First-principles data

compound, system, method, remark, result
hydrogen-passivated Si₀.₅Ge₀.₅(100)-2×1 surface with a single H bonded to every dimer atom, "etch step (*GeH)(*Si)2Si(OH) + H2O(g) → (*GeH)(*Si)Si(OH)2 + *SiH (H2O breaking the Si-Si back bond), Si site, nearest neighbors before the step: O 1.66 Å, Si 2.35 Å, Si 2.36 Å, Ge 2.47 Å, bond broken: 2.36 Å, cell area: 1.22 nm²", r²SCAN+rVV10, one random arrangement of the alloy, zero-point correction to the activation barrier (from the adsorbed state) -0.05 eV; zero-point correction to the transition-state energy (relative to the separated reactants) 0.03 eV; zero-point correction to the adsorption energy before reaction 0.08 eV; zero-point correction to the reaction energy (from the separated reactants to the product) 0.02 eV
"Si(100)-(2×1), with one Cl on each dimer atom", "etch step (*Ge)2(*GeCl)SiCl + Cl(g) → (*Ge)(*GeCl)SiCl2 + *Ge• (Cl• breaking the Si-Ge back bond, from the Si side; Ge in place of three of the site's Si neighbours), 1.18 nm² cell", r²SCAN+rVV10, a structure isn't fully relaxed; its electronic state is in doubt; the saddle covers only part of the step; the saddle may be that of another motion, zero-point correction to the activation barrier (from an intermediate) -0.03 eV
OH-terminated α-cristobalite SiO₂(101) with 4.9 OH nm⁻² as single silanols, "reaction O-SnCl3* + NH3 → O-SnCl2(NH2)* + HCl (co-reactant's ligand exchange; following O-H* + SnCl4 → O-SnCl3* + HCl; the grafted Sn is bonded to one O of the surface), simulation box cross-sectional area: 1.63 nm2", r²SCAN+rVV10, -, zero-point correction to the activation barrier (from the adsorbed state) -0.16 eV; zero-point correction to the transition-state energy (relative to the separated reactants) -0.04 eV; zero-point correction to the adsorption energy before reaction 0.12 eV; zero-point correction to the reaction energy (from the separated reactants to the separated products) -0.07 eV
amorphous Si3N4 with 4.3 NH2 and 4.3 NH per nm², "etch step (*N)2SiF2 + HF(g) → (*N)SiF3 + *NH (HF breaking the Si-N back bond; once the site has reacted with 1 HF), at the Si that starts bonded to F at 1.59, F at 1.60, N at 1.72 and N at 1.73 Å, whose 1.72 Å bond breaks, 1.16 nm² cell", r²SCAN+rVV10, "one patch of a glass that a learned potential made; one site of one small amorphous model; the surface is metastable, as it has a lower form", zero-point correction to the activation barrier (from the adsorbed state) -0.06 eV; zero-point correction to the transition-state energy (relative to the separated reactants) 0.00 eV; zero-point correction to the adsorption energy before reaction 0.07 eV